Calculated properties

formula; space group; system; functional; remark; result
hydroxylated α-cristobalite SiO2(101) with 4.9 single silanols per nm²; -; "reaction O-SbCl2* + H → O-SbCl* + HCl (ligand's removal by a hydrogen atom; following O-H* + SbCl3 → O-SbCl2* + HCl; the grafted Sb is bonded to one O of the surface), lateral cell area of 1.63 nm²"; r2SCAN+rVV10; -; "q_Bader of the reacting Sb atom at the TS 1.77 e; q_Bader of the reacting Cl atom at the TS -0.51 e; q_Bader of the reacting H atom at the TS -0.01 e"
fluorinated α-phase Al2O3(0001) with 15.3 F per square nanometre; -; ligand transfer F* + B(CH3)3 → CH3* + BF(CH3)2, which hands CH3 to a top Al atom (originally bonded to 3 O and 3 F), A = 1.37 nm² per surface cell; HSE06-D3(BJ)//r2SCAN+rVV10; "not checked against measurements; a surface atom is also pulled from its site"; reaction energy with products still adsorbed, relative to the separated reactants 1.99 eV
monoclinic Ga2O3; -; tellurium replacing oxygen (Te_O), charge +1, spin 1/2, on the O site with 3 Ga at a mean 1.91 Å, about Cs symmetry, nucleus: Te with 4 Ga at 2.51 to 3.11 Å and 2 O at 2.74 Å, part of the defect and with the most spin; PBEsol on HSE06 geometries; "this charge is never the stable one; the isotropic part lacks core polarization; in a test radical the isotropic part was over 25% off the all-electron value"; "¹²⁵Te isotropic hyperfine coupling constant A_iso -488 MHz; anisotropic ¹²⁵Te hyperfine constant b (A∥ = a + 2b) -719 MHz"
clean 2×1-reconstructed Si(001) surface; -; band of the symmetric stretch of H bonded to Ge and Si (one mode per cell) at the reacting site after the step Ge2H6(g) → Ge2H5* + H* (at neighbouring atoms of two dimers in one row (bare Si and bare Ge)), A_cell = 2.4 nm²; rev-vdW-DF2; the product may have lower forms; harm. freq. 884 cm-1
Ba-doped polar orthorhombic Hf0.5Zr0.5O2 (Pca2₁) with Ba on 6.25% of cation sites and charge-compensating vacancies on 3.12% of O sites; -; (001) film under 0% biaxial strain, one quasirandom Hf15Zr15Ba2O62 supercell, lowest of the unconstrained polarization-reversal paths found, 32 f.u. reversed; PBEsol; not checked against measurements; ferroelectric switching barrier 25.9 meV per formula unit
CCHCH2CHCCHCHC/Pt(111); -; -; RPBE//rev-vdW-DF2; the same calculation in rev-vdW-DF2 missed its lab check; formation energy referenced to gas-phase CH4 and H2 10.74 eV
4H-SiC; -; gold replacing carbon (Au_C), 4H, hexagonal C site, charge state +3; PBEsol (partly with r2SCAN force constants) + T-matrix; "not checked against measurements; the defect's scattering is probably a little low; a charged defect's resonance can depend on the cell's size; from a small supercell, whose images affect the defect strongly"; lowest resonance frequency of phonon scattering from scattering phase shifts, sharp and broad resonances alike 2.1 THz
amorphous In-Ga-O with In:Ga = 2:1; -; "O atom (bonded to 3 In and 1 Ga; 3.59 Å from the defect) at interstitial H (charge +1; as a hydroxyl; nearest metals In at 2.3 Å, Ga at 2.4 Å, Ga at 2.7 Å, In at 3.0 Å and In at 3.2 Å)"; r2SCAN; "not checked against measurements; a learned potential made the glass; without the cell's charged background, about 0.2 eV higher per unit of positive charge; with the core hole its sign may differ"; "O 1s XPS binding energy shift (initial-state approximation) referenced to the mean of all O sites in the defect-free film 0.49 eV; initial-state O 1s core-level shift (CLS) from the same atom's binding energy in the pristine structure 0.17 eV"
non-crystalline In–Ga–Zn oxide with [In]:[Ga]:[Zn] = 4:2:3; -; "O atom (bonded to 3 In; 3.07 Å from the defect) at an O vacancy holding one H (charge -1; as H on metal; the missing O was bonded to 1 In, 1 Ga and 2 Zn; nearest metals Ga at 1.7 Å, Zn at 1.9 Å, Zn at 1.9 Å, In at 2.6 Å and Ga at 3.2 Å)"; r2SCAN; "such values missed their lab check; a learned potential made the glass; metals trap two of the electrons, and in HSE06 such forms are almost never as stable as charge +1"; "C_Q(¹⁷O) 5.97 MHz; EFG tensor asymmetry 0.19"
HfO2(-111) (monoclinic, hydroxylated, 2.3 terminal OH nm⁻² + 2.3 bridging OH nm⁻²); -; "Cl atom (in Cl5W; bonded to W; Cl-W 2.32 Å; one of 2 alike) of reacted WCl6 (split into Cl5W (on Hf and O) and Cl (on Hf)), coverage 0.76 × 10¹⁴ cm⁻²"; r2SCAN on r2SCAN+rVV10 geometries; "other products may be lower; less sure, as electrons probably drifted into a level that the hole pulls down"; "Bader charge of Cl with the core hole (hole charge included) 0.10 e; Bader electrons gained by the adsorbate upon core-hole creation (overestimates the charge transfer) 0.28"
adlayer of dmap on Al-terminated Ni2Al3(10-11); -; 1.21 nm² cell, dmap: 1-dimethylamino-2-propoxide; rev-vdW-DF2; "not checked against measurements; lies above a mixture of thinner and denser layers in rev-vdW-DF2"; adsorbate formation energy, averaged over the adlayer at 3.3/nm², with respect to CH4(g), H2O(g), NH3(g) and H2(g) 2.74 eV
reaction Al(CH3)2Cl* → Al(CH3)Cl* + CH3* on Al-terminated RuAl(100) precovered with 2.5 (EtCp) per nm²; -; lateral cell area: 1.61 nm²; rev-vdW-DF2; "the barrier may be too high, as the path starts above the reactants' lowest state; the saddle has no imaginary mode on a rigid slab; the layer rearranges into a higher form than its reference, and a lower one may exist; the search may have missed a lower arrangement of the layer"; "Al-C bond length in the transition state (breaking bond) 2.83 angstrom; transition-state net Bader charge of the adsorbate -0.38 e; ZPE correction to Ea,fwd -0.01 eV"
the aqueous cleavage of the Sn-O bond of Sn(OH)3-OSn(OH)3 (a cluster model of SnO2) by H2O2 (keeping its O-O bond); -; 3 further explicit waters, etchant at 1 mol/L, a path on which the metal first binds the new group; LC-ωPBE-D3(BJ)/SMD//B3LYP-D4; "this method missed its lab check; no saddle was found, so a constrained structure stands in for it; includes the metal's uptake of water; the metal may hold too few waters; forms with a further bridge, which can be much lower, were left out"; Gibbs energy of activation Δ‡G for TS1 measured from the isolated reactants (formation of the Sn-O bond, 25 °C) -55.2 kJ/mol
wurtzite AlN; P63mc, #186; gallium replacing aluminum complexed with zinc replacing aluminum (Ga_Al–Zn_Al), charge 0, spin 1/2, about Cs symmetry, nucleus: Ga with 4 N at 1.94 to 1.95 Å, part of the defect, 4.9 Å from the atom with the most spin; PBEsol on HSE06 geometries; the isotropic part lacks core polarization; "isotropic hf interaction constant a of ⁶⁹Ga -10.6 MHz; ⁶⁹Ga anisotropic hyperfine parameter b (A∥ = a + 2b) 4.14 MHz"
non-crystalline In–Ga–Zn oxide with [In]:[Ga]:[Zn] = 4:1:1; -; "H atom (neighbours Zn at 1.67 Å (which has 3 O), In at 2.14 Å (5 O); nearest O at 2.39 and 2.71 Å) at an O vacancy with one H 2.0 Å away (charge 0; as H on metal; the missing O was bonded to 3 In and 1 Zn; the metals nearest to the vacant site are In at 1.9 Å, Ga at 1.9 Å, In at 2.5 Å, In at 3.0 Å and Zn at 3.0 Å)"; LAK on r2SCAN geometries; "a learned potential made the glass; the structure isn't a minimum in HSE06; it may ionize in a larger cell; this form is never the stable one in HSE06"; s-projected atomic spin population (PAW sphere) 0.023 electrons
gaseous GeCl(NH2)2; -; name: diamidochlorogermanium; binary-encounter-Bethe (BEB) theory on G0W0 levels//ωB97X-D3(BJ); not checked against measurements; "10 eV total electron ionisation (EI) cross-section 0.155 Å²; 12 eV total electron ionisation (EI) cross-section 0.730 Å²; 15 eV total electron ionisation (EI) cross-section 2.40 Å²; 20 eV total electron ionisation (EI) cross-section 5.25 Å²; 30 eV total electron ionisation (EI) cross-section 9.16 Å²; 50 eV total electron ionisation (EI) cross-section 12.2 Å²"
Ru(0001)/bcc Ta(110) CSL heterointerface containing In; -; 1 solute per 0.76 nm², 6:5 surface unit cell match, twist angle 19.5°, Ta strain 0.2% and -1.8%; r2SCAN; "this method missed its lab check; an idealized interface, with no sites tried inside the Ta; the conductor would break within itself first"; "Δ(2γ_int) per solute atom in the Rice-Wang model, solute on the Ta fracture surface (negative = embrittling) -1.12 eV; ΔW_sep (solute on the Ta fracture surface) -0.24 J/m²"
elementary step CH3OH* → CH3* + OH* over Ru(0001) in the presence of 2.9 preadsorbed CH2CHCH2 species per nm²; -; lateral cell area: 1.02 nm²; r2SCAN+rVV10//rev-vdW-DF2; "the same calculation in rev-vdW-DF2 missed its lab check on clean surfaces' barriers; the program warned about an electronic state; a lower path, on which other bonds change too, may exist; it binds differently on the clean surface"; ΔETS relative to the clean surface (gas-phase reference for both) 0.00 eV
isolated slab with 6 metal-atom layers built from bulk ferroelectric Pca21 HfO2 in the (111) orientation; -; c-polarized, +P face with 1 extra OH⁻ and −P face with 1 extra H⁺, doped 2 Gd for Hf with 1 O vacancy per 45 Å² cell, dopants at the +P surface; PBEsol on r2SCAN+rVV10 geometries; "not checked against measurements; includes a lasting rearrangement of the host"; energy of solution of bixbyite Gd2O3 with formation of monoclinic HfO2 -0.924 eV per Gd
gas-phase protolysis MoH2(EtCp)2 + N2H4 → MoH2(NH2NH)(EtCp) + EtCpH; -; EtCpH: 1-ethylcyclopentadiene; ωB97X-D3(BJ); -; "ΔSr(T = 298 K, P = 1 bar) 30.4 J/(mol K); ΣZPE(products) − ΣZPE(reactants) -6.6 kJ/mol"
W vacancy near the interface of amorphous HfO2 on monolayer WSe2; -; 3.2 Å into the monolayer WSe2 from interface 1, at a site bonded to 6 Se, Fermi level at the VBM of monolayer WSe2, against bcc W; HSE06+D3(BJ); "one site in one model; the carrier is trapped on other atoms nearby; not converged with the cell's size; a hybrid's energy for a metal is a doubtful reference; not checked against measurements"; E^f (q = -3) 8.19 eV
Ge(111):Cl with one Cl per top Ge; -; "etch step (*Ge)GeCl3 + *Ge-Cl → *Ge-*Ge + GeCl4(g), where the two that stay were already bonded before the step (GeCl4 leaving, with a neighbour's Cl; once the site has reacted with 2 HCl), A = 1.25 nm² per surface cell"; rev-vdW-DF2//r2SCAN+rVV10; "r2SCAN+rVV10 missed its lab check on desorption; includes the strain of a crowded layer"; ΔE to the separated products -0.06 eV
non-crystalline In–Ga–Zn oxide with [In]:[Ga]:[Zn] = 3:1:1; -; O atom (bonded to 3 In at 2.10 to 2.15 Å), defect-free, melt-quenched sample 8; HSE06 on r2SCAN geometries; "such values missed their lab check; a learned potential made the glass"; C_Q(¹⁷O) 3.45 MHz
amorphous In-Zn oxide (In:Zn = 1:3); -; "Zn atom (neighbours O at 1.97, 2.00 and 2.09 Å; H at 1.67 Å; nearest metal Zn at 2.88 Å; 1.67 Å from the defect) at an O vacancy with one H 2.2 Å away (charge -1; as H on metal; the missing O was bonded to 1 In and 3 Zn; the metals nearest to the vacant site are Zn at 1.6 Å, In at 1.9 Å, Zn at 2.1 Å, Zn at 2.2 Å and Zn at 3.2 Å)"; HSE06 ΔSCF on r2SCAN geometries; "not checked against measurements; a learned potential made the glass; the structure isn't a minimum in HSE06; it may ionize in a larger cell; metals trap two of the electrons, and in HSE06 such forms are almost never as stable as charge +1; without the cell's charged background, about 0.2 eV higher per unit of positive charge"; Zn 2p XPS binding energy shift vs. the mean over Zn atoms in the defect-free film 0.17 eV